Simulation summary

compound	symmetry	system	method	substitution energy [eV]
ordered Sr0.5Ca0.5CuSb	P-3m1	lead substitutional on copper, 1 in 8	PET-OMAD-S (machine-learned potential)	1.39